DFT results

r2SCAN meta-GGA run on Si(100)-(2×1), with one F on each dimer atom, one impact of a neutral 35 eV Ar atom, incident along the normal, aimed at a point 0.1 Å from the highest Si atom, on a line that passes 0.59 Å from F 1.5 Å above the top and 0.10 Å from Si at the top, slab at 0 K, at the moment of the greatest force on the projectile (remark: not checked against measurements; one trajectory, not a mean) finished: potential energy (relative to the slab at rest and the projectile far away) = 11.51 eV
r2SCAN meta-GGA run on clean (111) surface of platinum, one impact of a neutral 6.8 eV Xe atom, incidence angle 45° from the surface normal, impact parameters 1.69 and 0.41 Å to two top-layer Pt atoms, slab at 0 K, at peak force on the projectile (remark: not checked against measurements; one trajectory, not a mean) finished: potential energy (relative to the slab at rest and the projectile far away) = 2.12 eV
r2SCAN meta-GGA run on clean (110) surface of tungsten, one impact of a neutral 50 eV Ar atom, perpendicular incidence, nominal impact point 0.1 Å from the topmost W, incidence axis 0.10 Å from W in the top layer and 1.48 Å from W 2.1 Å below that layer, Ts = 0 K, evaluated at the projectile's force maximum (remark: not checked against measurements; one trajectory, not a mean) finished: potential energy (relative to the slab at rest and the projectile far away) = 41.95 eV
r²SCAN+rVV10 on r²SCAN geometries run on chlorinated monoclinic HfO2(-111), with 2.3 terminal Cl and 6.9 bridging Cl per nm², one impact of a neutral 25 eV Ar atom, incident along the normal, on a line that passes 0.48 Å from Cl 1.1 Å above the top and 1.72 Å from Hf 0.6 Å below the top, slab at 0 K, at the moment of the greatest force on the projectile (remark: not checked against measurements; one trajectory, not a mean) finished: potential energy (relative to the slab at rest and the projectile far away) = 11.43 eV